Formula & Space group & Case & Functional & Remark & Surface energy γ [J/m²] \\
\hline
CoNiSi4 & R-3m & (11-20) surface, 7.5 Å film & SevenNet-l3i5 (machine-learned potential) & - & 1.42 \\
HfZr$_{2}$N$_{3}$(10$\bar{1}$0) surface & P$\bar{3}$m1, no. 164 & 5.5 Å film & DFT-PBEsol & - & 2.86 \\
TaP(110) surface & I4$_{1}$md, no. 109 & 7.0 Å film & WC & doubtful: it includes the strain energy of another functional's geometry & 2.64 \\
Sc$_{2}$Ta$_{2}$GaAs(110) surface & F222, no. 22 & 6.8 Å film & r²SCAN+D3(BJ) & doubtful: it includes the strain energy of another functional's geometry & 2.30 \\